thermal ALD of Rh on Rh(111) using sequential pulses of Rh(EtCp)(COD), HI and H$_{2}$, doses: 10 Pa for 2 s then 100 Pa for 10 s then 100 Pa for 10 s, with 5 s purges, cod: 1,5-cyclooctadiene / a mean-field microkinetic model on rev-vdW-DF2 (worse than guessing on published processes) (remark: this model missed its lab check; the model has no sink for the precursor's carbon, so any that stays limits growth; by-products leave only because the model's crowding weakens their binding; self-limited growth, with solid C favoured) / net Rh deposition per ALD cycle at 300 °C: 0.31 atoms/nm²
thermal ALD of RhSi on Si-terminated MnP-type RhSi(011) (axes b < a < c) from [RhCl(PF3)2]2, then SiH4, then H2, doses: 10 Pa for 2 s then 100 Pa for 10 s then 100 Pa for 10 s, with 5 s purges / a mean-field microkinetic model on rev-vdW-DF2 (worse than guessing on published processes) (remark: this model missed its lab check; growth from the precursor alone may be false; some by-products' volatility is assumed; saturation is unsure, as dense layers rebuild the surface; unlimited, CVD-like growth from an endless supply of gas; the amount may depend on the film's assumed reach) / net Rh deposition per ALD cycle at 400 °C: 33 atoms/nm² / net Si deposition per ALD cycle at 400 °C: 44 atoms/nm²